{"compound": "LiGaZrSn2Ta2O13", "space_group": "C2221", "system": "interstitial H", "method": "derived from HSE06, and from the study of a defect (r²SCAN, against HSE06's band edges)", "energy of formation of singly positively charged hydrogen with the Fermi energy at the hydrogen donor level [eV]": 1.84}
{"compound": "HfGeO4", "space_group": "I41/a", "system": "interstitial H", "method": "derived from HSE06, and from the study of a defect (r²SCAN, against HSE06's band edges)", "energy of formation of singly positively charged hydrogen with the Fermi energy at the hydrogen donor level [eV]": 2.70}